DFT results

## non-crystalline InGaZnO₄ formed by cooling at 3 kelvin per picosecond, O atom (bonded to 1 Ga and 3 Zn; 3.48 Å from the defect) at an O vacancy holding one H (charge +1; as H on metal; the missing O was bonded to 3 In and 1 Zn; nearest metals Zn at 2.0 Å, In at 2.0 Å, In at 2.7 Å, In at 3.1 Å and Ga at 3.3 Å)
r²SCAN results
remark: not checked against measurements; a learned potential made the glass; without the cell's charged background, about 0.2 eV higher per unit of positive charge; with the core hole its sign may differ
O 1s binding energy shift without final-state effects, relative to the O average in the defect-free film: -0.24 eV
change in the atom's initial-state O 1s binding energy on introducing the defect: 0.03 eV

## amorphous In-Zn mixed oxide with a molar In-to-Zn ratio of 1:3, O atom (bonded to 4 Zn; 2.38 Å from the defect) at interstitial H (charge +1; as a hydroxyl; nearest metals Zn at 2.2 Å, Zn at 2.3 Å, In at 2.7 Å, In at 2.8 Å and Zn at 2.9 Å)
r²SCAN results
remark: not checked against measurements; a learned potential made the glass; without the cell's charged background, about 0.2 eV higher per unit of positive charge; with the core hole its sign may differ
O 1s binding energy shift without final-state effects, relative to the O average in the defect-free film: -0.58 eV
change in the atom's initial-state O 1s binding energy on introducing the defect: 0.12 eV

## non-crystalline In–Ga–Zn oxide with [In]:[Ga]:[Zn] = 2:1:3, O atom (neighbours Zn at 1.94 Å (which has 4 O), Zn at 2.02 Å (4 O), In at 2.05 Å (5 O); 2.37 Å from the defect) at interstitial H (charge -1; as H on metal; nearest metals Zn at 1.6 Å, Zn at 1.9 Å, Zn at 2.1 Å, Zn at 2.3 Å and Zn at 3.0 Å)
r²SCAN results
remark: not checked against measurements; a learned potential made the glass; usually not the lowest form at this charge; without the cell's charged background, about 0.2 eV higher per unit of positive charge; with the core hole its sign may differ
O 1s binding energy shift without final-state effects, relative to the O average in the defect-free film: -0.32 eV
change in the atom's initial-state O 1s binding energy on introducing the defect: -0.49 eV

## amorphous In2O3, O atom (bonded to 4 In; 3.39 Å from the defect) at interstitial H (charge -1; as H on metal; nearest metals In at 1.8 Å, In at 2.0 Å, In at 2.5 Å, In at 3.3 Å and In at 3.7 Å)
r²SCAN results
remark: not checked against measurements; a learned potential made the glass; usually not the lowest form at this charge; without the cell's charged background, about 0.2 eV higher per unit of positive charge; with the core hole its sign may differ
O 1s binding energy shift without final-state effects, relative to the O average in the defect-free film: -0.35 eV
change in the atom's initial-state O 1s binding energy on introducing the defect: -0.21 eV

## amorphous In-Ga mixed oxide with a molar In-to-Ga ratio of 1:1, O atom (bonded to 3 In and 1 Ga; 2.71 Å from the defect) at interstitial H (charge -1; as a hydroxyl; nearest metals In at 2.4 Å, In at 2.5 Å, Ga at 2.8 Å, In at 2.9 Å and In at 3.0 Å)
r²SCAN results
remark: not checked against measurements; a learned potential made the glass; it may ionize in a larger cell; metals trap two of the electrons, and in HSE06 such forms are almost never as stable as charge +1; includes a lasting rearrangement of the glass; without the cell's charged background, about 0.2 eV higher per unit of positive charge; with the core hole its sign may differ
O 1s binding energy shift without final-state effects, relative to the O average in the defect-free film: 0.27 eV
change in the atom's initial-state O 1s binding energy on introducing the defect: 0.23 eV

## non-crystalline In–Ga–Zn oxide with [In]:[Ga]:[Zn] = 5:1:3, O atom (bonded to 2 In and 2 Zn; 3.12 Å from the defect) at an O vacancy (charge 0; the missing O was bonded to 1 Ga and 2 Zn; nearest metals Ga at 1.6 Å, Zn at 1.7 Å, Zn at 1.7 Å, Zn at 3.0 Å and Zn at 3.2 Å)
r²SCAN results
remark: not checked against measurements; a learned potential made the glass; with the core hole its sign may differ
O 1s binding energy shift without final-state effects, relative to the O average in the defect-free film: 0.16 eV
change in the atom's initial-state O 1s binding energy on introducing the defect: -0.09 eV

## amorphous In-Ga-Zn oxide (In:Ga:Zn = 2:2:1), O atom (bonded to 2 In, 1 Ga and 1 Zn; 3.13 Å from the defect) at interstitial H (charge -1; as H on metal; nearest metals Zn at 1.6 Å, In at 1.9 Å, In at 3.0 Å, Zn at 3.3 Å and Zn at 3.3 Å)
r²SCAN results
remark: not checked against measurements; a learned potential made the glass; usually not the lowest form at this charge; includes a lasting rearrangement of the glass; without the cell's charged background, about 0.2 eV higher per unit of positive charge; with the core hole its sign may differ
O 1s binding energy shift without final-state effects, relative to the O average in the defect-free film: 0.19 eV
change in the atom's initial-state O 1s binding energy on introducing the defect: 0.12 eV

## non-crystalline In–Ga–Zn oxide with [In]:[Ga]:[Zn] = 1:2:1, O atom (bonded to 3 Ga; to 2 Ga and 1 Zn without the defect; 2.80 Å from the defect) at interstitial H (charge -1; as H on metal; nearest metals Zn at 1.5 Å, Ga at 2.1 Å, In at 3.3 Å, Zn at 3.4 Å and Ga at 3.5 Å)
r²SCAN results
remark: not checked against measurements; a learned potential made the glass; usually not the lowest form at this charge; includes a lasting rearrangement of the glass; without the cell's charged background, about 0.2 eV higher per unit of positive charge; with the core hole its sign may differ
O 1s binding energy shift without final-state effects, relative to the O average in the defect-free film: -0.13 eV
change in the atom's initial-state O 1s binding energy on introducing the defect: 0.02 eV